With GLLB-SC, we obtain for B6 S12 Sn1 Sr2 (space group Cc) a calculated difference between the direct and fundamental band gaps (GLLB-SC) of 0.00 eV.

With GLLB-SC, we obtain for H2 Sr1 (space group Fm-3m) a calculated difference between the direct and fundamental band gaps (GLLB-SC) of 1.70 eV.